DFT results

Within r²SCAN+rVV10, an N atom (in C2H6N; bonded to 2 C, and to 2 Pt of the surface) of the adsorbed product of the step Hf(NMe2)4 → Hf(NMe2)3* + NMe2* on bare Pt(111) (coverage 0.94 per nm²) (remark: the program warned about the relaxation's electronic state; the product may have lower forms) is found to have a nitrogen–carbon bond length of 1.47 Å, a shortest N(adsorbate)–Pt(surface) bond length of 2.09 Å, a longest N–Pt bond length to the surface of 2.12 Å and a vertical offset Δz from the highest non-H atom of the pre-adsorption surface of 1.8 Å.